First-principles data

compound & space group & system & theory & theoretical bandgap [eV] \\
\hline
SnMo$_{2}$Te$_{6}$ & P-3m1, trigonal & - & r2SCAN+rVV10 & 0.00 \\
TaOTe & Pmn21 & at 7.5 GPa & DFT (PBE) & 0.00 \\